DFT results

Task: estimate the GGA-PBEsol result for S at the O position (SO) in CrSnO2 [#166] (substitution level 1/14).
Answer: density of states within about 0.4 eV of the Fermi level 0.243 states/eV per atom, spin polarisation near the Fermi level 47.17 %, net spin moment of the cell 20.42 μB and largest spin moment on one atom 2.540 μB

Task: estimate the mTASK result for the (101) Ru2CoAl3 surface [#123] (13.9 Å slab) (remark: doubtful: the cells may be in different spin or electronic states, so their differences needn't come from the stated change).
Answer: work function 3.5 eV

Q: What does HSE give for GeSi6C [R3m]?
A: The theoretical band gap is 0.0 eV.

Task: estimate the BEEF-vdW result for the neutral Mg vacancy (VMg) in Mg3RuRh2Sn3 [#189] (relative to the pure elements, supercell of 27 atoms) (remark: doubtful: it includes the strain energy of another functional's geometry).
Answer: formation energy 1.5 eV

Task: estimate the r²SCAN result for rubidium lithium molybdate [#173] (remark: doubtful).
Answer: mean electron effective mass 4.92 electron masses

Task: estimate the optB88-vdW result for a (010) slab of BaAg (ca. 10 Å thick, outermost silver exchanged for cadmium).
Answer: density of states within about 0.2 eV of the Fermi level 0.868 states/eV per atom

Task: estimate the PET-OMAD-S (machine-learned potential) result for neutral B at an interstitial site (B_i) in ScPtGa [#187] (relative to the pure elements, supercell of 36 atoms).
Answer: formation energy 0.6 eV

Task: estimate the r²SCAN result for CuNi5Ag6Al4 [#42].
Answer: mean distance from Ni to its 12 nearest neighbours 2.690 Å

Q: What does DD-r²SCANH give for Hg at the Cd position (HgCd) (site 3 of 8) in ordered CdS0.25Se0.75 [#156] (substitution level 1/24)?
A: The theoretical widest gap near the Fermi level is 1.869 eV and the theoretical gap between filled and empty levels is 1.869 eV.

Task: estimate the GGA-PBEsol result for LaGa3 [#194].
Answer: density of states within about 0.4 eV of the Fermi level 0.321 states/eV per atom

Q: What does GGA-PBEsol give for BaLaBi [I4/mmm] (remark: without LO-TO splitting)?
A: The highest zone-center phonon frequency is 104 cm⁻¹.

Q: What does r²SCAN give for the (101) Ti4CrGe3 surface [#140] (8.8 Å slab)?
A: The work function is 3.9 eV.

Q: What does HSE06+D3(BJ) give for a neutral V vacancy (6-fold site) in WVS3Te [P3m1] (36-atom cell)?
A: The net spin moment of the cell is 3.245 μB and the largest spin moment on one atom is 1.255 μB.

Q: What does GGA-PBEsol give for Sc2TaNbGe2 [#115]?
A: The volume is 18 Å³ per atom.

Task: estimate the HSE result for Cr at the Fe position (CrFe) in FeCo2NiB4 [#6] (substitution level 1/4).
Answer: substitution energy 0.2 eV

Q: What does r²SCAN+D4 give for the (010) surface of K2HSBr [P21/m] (14.4 Å film)?
A: The ionization potential is 5.0 eV.